Simulation summary

According to TPSS, hexagonal RbCl (#194) (remark: doubtful: it includes the strain energy of another functional's geometry) has a total energy with respect to the NaCl-type structure of 26.51 meV/atom.